{"compound": "KSrMgF5", "space_group": "P4/nmm", "method": "r2SCAN+rVV10", "formation energy from the elements [eV per atom]": -3.8}
{"compound": "CaCrSb", "space_group": "P4/nmm", "method": "r2SCAN+rVV10", "formation energy from the elements [eV per atom]": -0.7}
{"compound": "TmPd4In3", "space_group": "R-3m", "method": "GGA-PBE", "formation energy from the elements [eV per atom]": -0.7}
{"compound": "TlBiF4", "space_group": "P-1", "method": "r²SCAN", "formation energy from the elements [eV per atom]": -2.4}
{"compound": "CuP2O6", "space_group": "C2/c", "method": "r²SCAN", "formation energy from the elements [eV per atom]": -2.0}
{"compound": "Na3VS4", "space_group": "P-42_1c", "method": "r2SCAN+rVV10", "formation energy from the elements [eV per atom]": -1.2}
{"compound": "chalcopyrite ZnGeP2", "space_group": "I-42d", "method": "GGA-PBE", "formation energy from the elements [eV per atom]": -0.2, "expt.": "formation enthalpy -96.7 kJ/mol"}
{"compound": "CsRuBr6", "space_group": "R-3m", "method": "r2SCAN+rVV10", "formation energy from the elements [eV per atom]": -0.7}
{"compound": "CaCl2F8", "space_group": "P4/mcc", "method": "r²SCAN", "formation energy from the elements [eV per atom]": -1.6}
{"compound": "Li4TiS4", "space_group": "I4_1/amd", "system": "no spin", "method": "r2SCAN+rVV10", "formation energy from the elements [eV per atom]": -1.4}
{"compound": "Cs5AuTe2", "space_group": "R-3m", "method": "GGA-PBE", "formation energy from the elements [eV per atom]": -0.8}
{"compound": "YAuO2", "space_group": "P6_3/mmc", "method": "HSE", "formation energy from the elements [eV per atom]": -2.3}
{"compound": "YFe2Co3", "space_group": "P6/mmm", "method": "GGA-PBE", "formation energy from the elements [eV per atom]": -0.1}
{"compound": "Pr2ZrTiAs2", "space_group": "P-4m2", "method": "r²SCAN", "formation energy from the elements [eV per atom]": -1.1}
{"compound": "KLaTe2", "space_group": "R-3m", "method": "GGA-PBE", "formation energy from the elements [eV per atom]": -1.5}
{"compound": "HgIBr", "space_group": "P2_1", "method": "r2SCAN+rVV10", "formation energy from the elements [eV per atom]": -0.4}
{"compound": "Na2HgSnS4", "space_group": "P-1", "method": "r²SCAN", "formation energy from the elements [eV per atom]": -0.8}
{"compound": "Tl5InTe4", "space_group": "P4/nbm", "method": "r2SCAN+rVV10", "formation energy from the elements [eV per atom]": -0.3}
{"compound": "LaV2Ru2Be", "space_group": "Cmcm", "method": "r2SCAN+rVV10", "formation energy from the elements [eV per atom]": -0.3}
{"compound": "Y2PdPb", "space_group": "Fm-3m", "method": "GGA-PBE", "formation energy from the elements [eV per atom]": -0.6}
{"compound": "Ag2HgBr4", "space_group": "I-4", "method": "r2SCAN+rVV10", "formation energy from the elements [eV per atom]": -0.4}
{"compound": "Fe5O8", "space_group": "C2/m", "method": "r²SCAN", "formation energy from the elements [eV per atom]": -1.6}
{"compound": "CeReB2", "space_group": "Pnma", "method": "r²SCAN", "formation energy from the elements [eV per atom]": -0.5}
{"compound": "EuPdAs", "space_group": "P6_3/mmc", "method": "GGA-PBE", "formation energy from the elements [eV per atom]": -1.1}